{"compound": "rhombohedral MgRh5", "space_group": "#155", "system": "+1.2% biaxial strain in the (0001) plane", "method": "PET-OMat-S (machine-learned potential)", "mean atomic volume [Å3/atom]": 14.6}
{"compound": "tetragonal Ga2AsBi", "space_group": "#122", "method": "PET-MAD-S 1.6 (machine-learned potential)", "enthalpy of formation [eV atom⁻¹]": -0.20}
{"compound": "orthorhombic V2CuS4", "space_group": "#44", "system": "at 10 GPa", "method": "MACE-MPA-0 (machine-learned potential)", "mean atomic volume [Å3/atom]": 15.0}
{"compound": "K2MgH3F", "space_group": "Immm", "system": "at 3 GPa", "method": "r2SCAN+D4", "static k value": 6.1}
{"compound": "orthorhombic Al3NPAs", "space_group": "#44", "method": "PBEsol", "enthalpy of formation [eV atom⁻¹]": -0.58}
{"compound": "IBr3", "space_group": "P-1", "system": "at 3 GPa", "method": "LDA", "remark": "without LO-TO splitting", "highest phonon wavenumber at q = 0 (without LO–TO splitting) [cm^-1]": 223}
{"compound": "YCo3B2", "space_group": "P6/mmm", "system": "at 15 GPa", "method": "PET-OMat-S (machine-learned potential)", "frequency of the lowest Γ-point optical mode (negative values denote imaginary frequencies) [cm^-1]": 171.5}
{"compound": "tetragonal Sc4HfRu", "space_group": "#123", "method": "r2SCAN", "enthalpy of formation [eV atom⁻¹]": -0.23}